Simulation summary

Q: What does r2SCAN+rVV10 give for the (11-20) surface of NiAl3 in R-3m (7.2 Å film) (remark: doubtful: it includes the strain energy of another functional's geometry)?
A: The E_surf is 1.56 J m-2.

Task: estimate the PBE0@PBE result for an isolated sheet of GaIn₂Sb₃Te₉ (remark: doubtful).
Answer: EA 4.57 eV

Task: estimate the PET-OMat-S (machine-learned potential) result for AsFe₂Li₂P in P4mm.
Answer: arithmetic mean of the Voigt and Reuss shear moduli 38.98 GPa, VRH-averaged elastic modulus E 97.97 GPa, c11 135.7 GPa, c12 20.05 GPa, c13 48.41 GPa and c33 99.38 GPa

Q: What does PBEsol give for the (010) surface of InSc2N3 in Immm (6.8 Å film)?
A: The E_surf is 1.12 J m-2.